Simulation summary

Task: estimate the rev-vdW-DF2 result for a 2-atom Nb cluster on monolayer MoTe2 (lowest form found, unreacted with the surface) (remark: the same calculation in r2SCAN+rVV10 missed its lab check; rests on an intact structure that is metastable against reacting with the surface; the program warned about an electronic state; the flat form isn't level).
Answer: binding energy per atom against free atoms (positive if bound) 3.56 eV